DFT results

According to r2SCAN with HSE06 band edges, Au3Cu on a 6H-SiC(000-1) substrate (remark: this method failed its lab check) has an n-type Schottky barrier of 1.29 eV and a p-type Schottky barrier of 1.62 eV.
According to r2SCAN+rVV10 with HSE06 band edges, monolayer phosphorene on Tl(10-10) (remark: this method failed a lab check: a barrier's change between two contacts, against spectra) has an n-type Schottky barrier of 0.307 eV and a p-type Schottky barrier of 1.211 eV.
According to r2SCAN+rVV10 with HSE06 band edges, the Mo(110)/matlockite-structured LaOBr(001) interface has an n-type Schottky barrier of 1.21 eV.
According to r2SCAN with HSE06 band edges, CoAl on an AlGaN2(000-1) substrate (remark: this method failed its lab check) has an n-type Schottky barrier of 1.37 eV and a p-type Schottky barrier of 2.82 eV.
At the r2SCAN+rVV10 with HSE06 band edges level, tetragonal WB(001) on trigonal CaMg2As2(0001) (remark: this method failed a lab check: a barrier's change between two metals on one substrate) shows an n-type Schottky barrier of 0.53 eV and a p-type Schottky barrier of 1.31 eV.
At the r2SCAN with HSE06 band edges level, Ti5Sn3 on a SiGe(001) substrate (remark: this method failed its lab check) shows an n-type Schottky barrier of 0.76 eV and a p-type Schottky barrier of 0.28 eV.
At the r2SCAN with HSE06 band edges level, HfRh3 on GaN(0001) (remark: this method failed its lab check) shows an n-type Schottky barrier of 1.56 eV and a p-type Schottky barrier of 1.60 eV.
According to r2SCAN with HSE06 band edges, Pd on a BeTe(001) substrate (remark: this method failed a lab check: a barrier's change between two contacts on one III–V crystal; this method failed a lab check: a barrier's change between two nitrides or other such compounds on Si or Ge) has an n-type Schottky barrier of 1.95 eV and a p-type Schottky barrier of 0.46 eV.
At the r2SCAN with HSE06 band edges level, NbH2 on an AlN(0001) substrate (remark: this method failed its lab check) shows an n-type Schottky barrier of 1.19 eV and a p-type Schottky barrier of 4.42 eV.
At the HSE06 hybrid DFT level, Mo in place of Ti at the interface of C54-TiSi2(111) on Si(001) (1.12×10¹⁴ per cm²) (remark: an idealized interface; the same calculation in r2SCAN failed its lab check) shows an n-type SBH of 0.46 eV and a ΦBp of 0.69 eV.
According to r2SCAN with HSE06 band edges, TiIr3 on an AlGaN2(10-10) substrate (remark: this method failed its lab check) has an n-type Schottky barrier of 2.22 eV and a p-type Schottky barrier of 1.96 eV.
At the r2SCAN with hybrid band edges level, the a-Si0.8Al0.2O0.76N0.76/4H-SiC interface (remark: a learned potential made the glass; this method failed a lab check: barrier for electrons) shows an electron barrier height of 1.937 eV.
At the r2SCAN with HSE06 band edges level, Pt3Zn on 4H-SiC(000-1) (remark: this method failed its lab check) shows an n-type Schottky barrier of 1.02 eV and a p-type Schottky barrier of 2.11 eV.
At the r2SCAN meta-GGA level, In in place of Si at the interface of NiSi2(111) on Si(111), type B (1.95×10¹⁴ per cm²) (remark: an idealized interface; this method failed its lab check) shows an n-type SBH of 0.72 eV and a ΦBp of 0.06 eV.
According to r2SCAN with HSE06 band edges, AgZn on an AlP(001) substrate (remark: this method failed its lab check) has an n-type Schottky barrier of 0.91 eV and a p-type Schottky barrier of 1.35 eV.
According to r2SCAN+rVV10 with HSE06 band edges, monolayer SnS on Sb(0001) (remark: this method failed a lab check: a barrier's change between two contacts, against spectra) has an n-type Schottky barrier of 1.091 eV and a p-type Schottky barrier of 1.047 eV.